Calculated properties

PbRhMo6 in Pm-3, #200 by PBEsol → atomic volume 15.8 Å3/atom
Ca2ZrO4 in Pbam by PBEsol → atomic volume 13.0 Å3/atom
MgCa2Ba in P4/mmm, #123 by PET-OMAD-S (machine-learned potential) → atomic volume 39.6 Å3/atom
BaO in P4_2/mnm, #136 by MACE-MPA-0 (machine-learned potential) → atomic volume 28.5 Å3/atom
NiPtCs2H6 in P-3m1, #164 by PBEsol → atomic volume 16.5 Å3/atom
Hg4S3Te in Pm, #6 by Stillinger-Weber (force field) → atomic volume 27.0 Å3/atom
Ni2CuIn in I4/mmm by PBEsol → atomic volume 12.8 Å3/atom
Sn2GeSSe5 in Cm, #8 by PET-MAD-S 1.6+D3(BJ) (machine-learned potential) → atomic volume 24.5 Å3/atom
ScAuAg in I4mm by PBEsol → atomic volume 17.9 Å3/atom
Na3Fr2I5 in C2/m, #12 by r2SCAN → atomic volume 45.0 Å3/atom
Cu3BiS4 in P-43m by SOGGA11 → atomic volume 20.5 Å3/atom
SnBaS3 in C2/m, #12 by WC → atomic volume 27.4 Å3/atom
TaTlSe3 in Pnma, #62 by PET-OMAD-S (machine-learned potential) → atomic volume 25.0 Å3/atom
La4Ac2O8IBr in I4/mmm, #139 by r2SCAN → atomic volume 21.3 Å3/atom
CsRb2CdF5 in Immm by PBEsol → atomic volume 20.7 Å3/atom
SrAg2Te2 in I4/mmm by PBEsol (remark: doubtful: it relaxed to a cell whose proportions differ from the given one's by over 8%) → atomic volume 26.5 Å3/atom
Ni2Ca2Ge in C2/c, #15 by PBEsol → atomic volume 18.4 Å3/atom
Al2AgNi3Ti6 in I4mm, #107 by PBEsol → atomic volume 14.5 Å3/atom
HgCdGeTe4 in C2, #5 by PET-MAD-S 1.6 (machine-learned potential) → atomic volume 35.3 Å3/atom
Nb2LiKO6 in R3, #146 by SevenNet-0+D3(BJ) (machine-learned potential) → atomic volume 12.6 Å3/atom
RhRu5 in C2/m, #12 by r2SCAN+rVV10 → atomic volume 13.4 Å3/atom
Hf3PdCoCuAl3 in P-6 by MACE-MPA-0 (machine-learned potential) → atomic volume 16.4 Å3/atom
Ca2CdN2 in I4/mmm by PBEsol → atomic volume 16.9 Å3/atom
In2PAs in P-6m2, #187 by PBEsol → atomic volume 21.7 Å3/atom
TiIrGe in P-6m2 by r2SCAN → atomic volume 15.0 Å3/atom
Pd3CuCo12 in P-6m2, #187 by EAM (force field) → atomic volume 12.0 Å3/atom
Zr2HfSTe5 in Cm, #8 by r2SCAN+D3(BJ) → atomic volume 29.8 Å3/atom
NbVO4 in Cmm2, #35 by PET-OMat-S (machine-learned potential) → atomic volume 11.7 Å3/atom
In2Al2PAsSb2 in Amm2, #38 by WC → atomic volume 28.0 Å3/atom
Hg9Be2MgS6Te6 in Cm, #8 by PBEsol → atomic volume 27.4 Å3/atom
Ba2SeTe in Pmmn, #59 by PBEsol → atomic volume 38.4 Å3/atom
AlCoRuTi in F-43m, #216 by PBEsol → atomic volume 12.8 Å3/atom